First-principles data

Compound  Symmetry  Case  expt.  Method  Remark  Specific surface energy [J/m²]
Sn4AuRh2  R-3m  (10-10) face  -  DFT (r2SCAN)  -  0.99
AuK2Sb  Cmcm  (310) face  -  r2SCAN+rVV10  -  0.37
La5Sn3C  P63/mcm  (11-20) surface  -  DFT (r2SCAN)  -  0.87
WMgSr2O6  P21/c  (11-3) face  -  DFT (r2SCAN)  -  1.23
Sc3BO6  Cmc21  (021) surface  -  r2SCAN+rVV10  -  1.29
Cu4TeSe5  Pmmn  (011) face  -  DFT (r2SCAN)  -  0.29
Zr2Sr3O7  Fmm2  (100) face  -  DFT (r2SCAN)  -  1.03
Zn2InPN4  Pc  (110) surface  -  DFT (r2SCAN)  may be polar  1.42
Ir3NiY2  R-3m  (01-12) face, non-spin-polarized  -  DFT (r2SCAN)  -  1.94
NbZr5C6  C2/m  (131) face  -  DFT (r2SCAN)  -  1.62
Sc4SbS3  P63/mmc  (10-16) face  -  DFT (r2SCAN)  -  0.94
PdAl4Si  R-3m  (11-20) surface  -  DFT (r2SCAN)  -  1.10
pyrochlore iridate Ir2Y2O7  -  (111) face  -  r2SCAN+rVV10  -  1.67
Ga9Ru3La2  Cmcm  (010) face  -  DFT (r2SCAN)  -  1.31
Al2TeS2  I41md  (114) face  -  r2SCAN+rVV10  perhaps lowered by a distortion  0.84
Cu4Ca3  Cmcm  (041) face  -  DFT (r2SCAN)  -  0.76
cubic FeVSb  -  (111) face  -  DFT (r2SCAN)  -  1.58
ZrSc8N6  R-3  (2-1-16) face  -  DFT (r2SCAN)  -  1.39
Ga8CoSc2  P4/mmm  (113) face, non-spin-polarized  -  DFT (r2SCAN)  -  1.14
Sn2Ni2Sm  P21/m  (100) face, non-spin-polarized  -  DFT (r2SCAN)  -  1.14
SrAuCd  Pnma  (112) surface  -  DFT (r2SCAN)  -  0.69
Cd8Ag16GeSi7S32  Cm  (31-1) face  -  DFT (r2SCAN)  perhaps lowered by a distortion  0.48
InCdAgS3  C222  (021) face  -  r2SCAN+rVV10  -  0.58
Pt2LuB  P6222  (10-10) face  -  DFT (r2SCAN)  -  1.90
Sn4Ir7B3  P63/m  (12-30) face  -  DFT (r2SCAN)  -  1.41
Al2CaS4  Imma  (001) face  -  DFT (r2SCAN)  -  0.15
Ga(NO2)(NO3)4  I-4  (121) surface  -  r2SCAN+rVV10  may be polar  0.24
Cd24Mg7SrTe32  Fmm2  (010) face  -  DFT (r2SCAN)  -  0.29
Ho2Rh3Si5  Ibam  (021) surface  -  DFT (r2SCAN)  -  1.66
hexagonal Laves phase Ir2Mg  -  (10-12) face  -  DFT (r2SCAN)  -  1.93
FeCo4Al3  Im-3m  (211) surface  -  DFT (r2SCAN)  -  2.69
β-Zr  Im-3m  (211) surface  Zr (α (hcp), P63/mmc): mean surface energy = 1.9 J/m²  DFT (r2SCAN)  perhaps lowered by a distortion  1.59